DFT results

Formula	Space group	Case	Method	Remark	Result
Bi8Se	No. 164	-	r2SCAN+D4	-	mean atomic volume 33.0 Å³/atom
RuSiAsP	No. 62	-	GGA-PBEsol	-	ρ_calc 6.11 g/cm^3; energy above the convex hull of competing phases 64 meV/atom
CaCu2SiS4	No. 121	-	r²SCAN	-	bulk elastic modulus 67 GPa
KTlTiO3	No. 11	-	r²SCAN	-	ρ_calc 5.46 g/cm^3; energy above the convex hull of competing phases 28 meV/atom; atomization energy per atom 5.03 eV atom⁻¹
BeIn2O4	No. 62	-	r²SCAN	-	ρ_calc 6.09 g/cm^3; atomization energy per atom 4.97 eV atom⁻¹
Pd6B	No. 5	-	r²SCAN	-	bulk elastic modulus 175 GPa
(2 1 1)-oriented Sr3Bi2Si3S12 surface	No. 230	-	r2SCAN+rVV10	may be polar	surface energy per unit area 0.74 J/m^2
MgCuGa2	P4/mmm	-	r²SCAN	-	formation energy -0.06 eV atom⁻¹
ScRhO3	Ibca	-	r²SCAN	-	formation energy -2.23 eV atom⁻¹
(1 1 1)-oriented spinel CdSc2Se4 surface	-	slab: large	the study of adsorption in HSE06 (starting from r2SCAN's structures)	-	adsorption energy E_ads of CO calculated with the HSE06 hybrid functional -0.65 eV
Si2As2H7	P-1	-	DD-RSH-CAM with spin-orbit coupling	-	calculated Eg^dir − Eg (DD-RSH-CAM) 0.05 eV
WMoSe4	No. 6	carriers: electrons	full matrix elements in PBEsol, on HSE06's bands	-	electron mobility μe (full matrix elements) 820 cm²/Vs
(10-10)-oriented Ti2BiAs surface	No. 194	-	r²SCAN	-	adsorption energy E_ads of Cl at the r2SCAN level -1.58 eV
magnesium carbodiimide	No. 166	-	r²SCAN	-	ρ_calc 2.46 g/cm^3; energy above the convex hull of competing phases -317 meV/atom; atomization energy per atom 5.48 eV atom⁻¹
boron nitride	No. 160	-	HSE	-	net magnetization 0.00 μB/atom
CsVN2	No. 227	-	the study of doping limits (r2SCAN+rVV10, against HSE06's band edges)	-	EC − EF at the n-type doping limit -1.15 eV